An In atom (bonded to 7 O at 2.13 to 2.62 Å) in amorphous In-Ga-Zn oxide (In:Ga:Zn = 3:1:1) (defect-free, quenched sample 7) was studied in HSE06 on r2SCAN geometries (remark: such values missed their lab check, which had only other elements; a learned potential made the glass), where its quadrupole coupling constant C_Q of ¹¹⁵In equals -180 MHz.

An In atom (bonded to 6 O; 2.86 Å from the defect) at interstitial H (charge -1; as a hydroxyl; nearest metals In at 2.6 Å, In at 2.7 Å, In at 2.8 Å, In at 2.8 Å and In at 2.9 Å) in a-In2O3 was studied in HSE06 on r2SCAN geometries (remark: such values missed their lab check, which had only other elements; a learned potential made the glass; metals trap two of the electrons, and in HSE06 such forms are almost never as stable as charge +1; includes a lasting rearrangement of the glass), where its quadrupole coupling constant C_Q of ¹¹⁵In equals -106 MHz.